compound & symmetry & case & functional & remark & result \\
\hline
NaNbOCl4 & C2, no. 5 & - & PBEsol+DMFT & - & largest persistent d-electron local moment in the paramagnet 0.000 Bohr magnetons; maximum equal-time d-shell moment 1.467 Bohr magnetons \\
LaAgGa2Al & Imm2 & - & r2SCAN & - & mass density 6.639 g/cm³; average nearest-neighbor distance 2.702 Å; cell length a 4.300 Å; b 4.337 Å; lattice parameter c 11.08 Å; ⟨d_NN⟩ (Ag site, 5-fold coordination) 2.578 Å \\
Ba2CaRuO6 & I4/m, no. 87 & - & SevenNet-l3i5 (machine-learned potential) & not the ground state & V/N 15.1 A^3/atom \\
BaCu2 & Fd-3m, no. 227 & - & r²SCAN+rVV10 & - & formation energy from the elements 0.19 eV atom⁻¹ \\
PdPt2Bi2 & R-3m, no. 166 & - & PET-OMat-S (machine-learned potential) & - & VRH shear modulus G 22.50 GPa; Hill-averaged Young's modulus 63.12 GPa; C11 135.8 GPa; C12 106.9 GPa; C13 85.95 GPa; C33 142.4 GPa \\
Cs3AuO & Pm-3m & - & M06-HF & - & theoretical minimum vertical band gap 6.665 eV \\
Mg3Cd2HgTe6 & P3m1, no. 156 & - & HSE06 & - & theoretical minimum vertical band gap 1.408 eV \\
Mo4W3Al & Pmmm, no. 47 & cell parameters taken from Ta4W3Al & PBEsol & - & electron-phonon coupling parameter 0.640; conduction-electron mean free path at 300 K 3.274 nm \\
CaZn7O8 & P3m1, no. 156 & - & PBEsol & - & cell length a 6.585 Å; lattice parameter c 5.254 Å; mass density 5.267 g/cm³; average nearest-neighbor distance 1.977 Å \\
Ag2MgSiTe4 & I-42m, no. 121 & - & PBEsol & without LO-TO splitting & top zone-centre optical mode 347 cm^-1 \\
KTl2TaO4 & Cm, no. 8 & -1.5% biaxial (001) strain at constant perpendicular cell length & r2SCAN & - & theoretical band-gap energy 3.28 eV \\
KLiSO4 & F-43m, no. 216 & - & HSE06 & - & theoretical band-gap energy 6.57 eV \\
Li2BeSnSe4 & I-4 & - & r2SCAN & - & V/N 23.1 A^3/atom \\
Sr2CuO4 & I4/mmm, no. 139 & - & SCAN+rVV10 & - & average DOS within approximately ±0.2 eV of the Fermi level 0.364 states/eV per atom \\
LaCu4In & Cmmm & - & PET-OMAD-S (machine-learned potential) & - & bulk modulus K 92 GPa \\
In2SnTe4S & P1, no. 1 & - & r2SCAN & doubtful: it relaxed to a cell whose proportions differ from the given one's by over 8% & directional harmonic mean hole mass ⟨1/m_h*⟩⁻¹ 0.500 m0; VRH shear modulus G 7.27 GPa; Hill-averaged Young's modulus 18.45 GPa; maximum phonon frequency at Γ (simulation cell) 324.9 cm^-1; mixing energy relative to In2SnS5 and In2SnTe5 in the P1 structure 4.037 meV per atom; Hill-averaged Poisson ratio 0.269 \\